formula; symmetry; system; functional; remark; result
substrate-free Hf0.5Zr0.5O2 film 8 cation layers thick, cut parallel to the (110) plane of the monoclinic P21/c crystal; -; alternately stacked Hf and Zr planes, 2 F replacing one O at a coverage of 1 substitution(s) per 38 Å² cell on each face; r²SCAN+rVV10; not checked against measurements; "percent change in the distance between cation planes 1 and 2 with respect to the bulk (counting from the side with the higher vacuum level) -7.0 %; percent change in the distance between cation planes 2 and 3 with respect to the bulk (counting from the side with the higher vacuum level) 3.0 %; percent change in the distance between cation planes 3 and 4 with respect to the bulk (counting from the side with the higher vacuum level) -1.7 %; percent change in the distance between cation planes 4 and 5 with respect to the bulk (counting from the side with the higher vacuum level) 1.1 %; percent change in the distance between cation planes 5 and 6 with respect to the bulk (counting from the side with the higher vacuum level) -1.7 %; percent change in the distance between cation planes 6 and 7 with respect to the bulk (counting from the side with the higher vacuum level) 2.8 %"
3C-SiC; F-43m, cubic; Li in an interstitial position (Li(i)), at the global minimum of its migration energy profile; hybrid DFT (HSE06); not checked against measurements; "relaxation volume at charge +1, Fermi level at the top of the valence band 4.6 Å³; relaxation volume for q = +1, E_F at the CBM 4.2 Å³"
the gas-phase reaction BF3(CO) → BF3 + CO; -; -; ωB97M(2)//PBE0-D3(BJ); "this method missed its lab check; a ligand is only loosely held"; bond dissociation enthalpy (BDE) at 298 K 7.4 kJ/mol
amorphous In-Ga-Zn oxide (In:Ga:Zn = 1:3:2); -; "O atom (bonded to 1 In, 1 Ga and 1 Zn; 2.57 Å from the defect) at an O vacancy holding one H (charge +1; as H on metal; the missing O was bonded to 1 In, 1 Ga and 2 Zn; nearest metals Ga at 1.8 Å, Zn at 1.9 Å, In at 2.4 Å, Zn at 2.6 Å and Ga at 3.6 Å)"; HSE06 on r²SCAN geometries; "such values missed their lab check; a learned potential made the glass"; ¹⁷O quadrupole coupling constant (C_Q) 5.75 MHz
slab of Si0.5Ge0.5(100) with OH and H bonded to the Si and Ge atoms of each dimer, respectively, on alternating sides of the row; -; etch step (*Ge)(*GeH)(*Si)Si(OH) + HF(g) → (*Ge)(*Si)SiF(OH) + *GeH2 (HF breaking the Si-Ge dimer bond), reacting Si initially bonded to O (1.66 Å), Si (2.36 Å), Ge (2.40 Å) and Ge (2.46 Å), breaking the 2.46 Å bond, cell area 1.22 nm²; RPBE//r²SCAN+rVV10; "r2SCAN+rVV10 missed its lab check on barriers; one random arrangement of the alloy"; "activation energy from the adsorbed state 1.62 eV; relative TS energy (separated reactants = 0) 1.27 eV; E_a,rev 2.15 eV"
gas-phase reaction [ScCl3]2 → 2 ScCl3; -; -; a collision-limit estimate on CCSD(T)//PBE0-D3(BJ); not checked against measurements; "upper limit of log10 k∞ (k∞ in s⁻¹) at 200 °C -5.1; upper limit of log10 k∞ (k∞ in s⁻¹) at 300 °C -1.0; upper limit of log10 k∞ (k∞ in s⁻¹) at 400 °C 1.9"
the reaction TaCl5* + SiI3* → TaCl4* + SiClI3* on Si-terminated TaSi2(10-12); -; -; harmonic transition-state theory on rev-vdW-DF2; "this method missed its lab check on barriers; further bonds break past the saddle"; "log10 of the forward reaction rate per site in s⁻¹ at unit coverages and 200 °C 2.0; log10 of the forward reaction rate per site in s⁻¹ at unit coverages and 300 °C 3.8; log10 of the forward reaction rate per site in s⁻¹ at unit coverages and 400 °C 5.1; log10 of the reverse rate constant in s⁻¹ at 300 °C, per site at unit coverages 11.7"
a free-standing (100) film of 6 cation layers cut from brookite (Pbca) TiO2; -; indexed on a 9.2 × 5.4 × 5.1 Å cell, with 4 H2O taken up on each face per 28 Å² cell; r²SCAN+rVV10; not checked against measurements; "average bond distance in metal layer 1 counting inward from the surface (mean of top and bottom) 1.925 angstrom; average bond distance in metal layer 2 counting inward from the surface (mean of top and bottom) 1.944 angstrom; average bond distance in metal layer 3 counting inward from the surface (mean of top and bottom) 1.944 angstrom"
aqueous C3H5N2⁺; -; "singlet, protonated at ring N ×2; ligand, in any protonation state: imidazole"; B3LYP-D4/C-PCM with 12 explicit outer waters; -; "mean number of H-bonds donated by the solute to the outer waters 2; ⟨n_HB⟩ accepted from outer-shell waters 0.0"
amorphous HfO2 with 6.7 OH per nm²; -; "reaction O-H* + HfCp(NMe2)3 → O-Hf(C5H5)(NMe2)2* + HNMe2 (HfCp(NMe2)3 = (cyclopentadienyl)tris(dimethylamido)hafnium) at a full inhibitor layer of pivalic acid (bound by tBuCOOH + OH* → C5H9O2* + H2O; 3.3 per nm²), 1.19 nm² cell"; rev-vdW-DF2//r²SCAN+rVV10; "not checked against measurements; a surface atom is drawn up, over an unknown barrier; an unconfirmed saddle; one patch of a glass that a learned potential made"; "E_TS − E(separated reactants) 2.07 eV; activation barrier from the adsorbed state 2.67 eV; inhibitor-induced shift in transition-state energy (inhibited minus uninhibited surface, each at its best site) 3.47 eV"
B-doped ZnO (P63mc, 2.78% of Zn sites substituted, 1.2×10²¹ cm⁻³); -; neutral dopants in a periodic supercell, undoped r2SCAN lattice parameters, without SOC; TASK on r²SCAN geometries; not checked against measurements; penetration of the Fermi level into the conduction band of the impurity-free host with as many electrons in a uniform positive background 1.150 eV
clean Cu(111); -; "S atom (in F3S, which has no bond to the surface; bonded to 3 F) of reacted SF6 (split into F3S (with no bond to the surface) and 3 × F (on Cu)), adsorbate coverage of 1.14 per nm²"; PBEsol ΔSCF on r²SCAN+rVV10 geometries; "its lab check passed, but had no case like this; other products may be lower; a charge-transfer final state, so the main line may lie higher"; sulfur 2p3/2 electron binding energy below the Fermi level after calibration against a single experimental peak 168.39 eV